Computed values

Task: estimate the DFT (r2SCAN) result for iridium pentafluoride (IrF5) (C2221, No. 20).
Answer: calculated bandgap 0.48 eV